DFT results

When Nb4Ta4C7P (Imm2) is calculated with DFT-PBEsol, the volume is 11.9 Å³ per atom.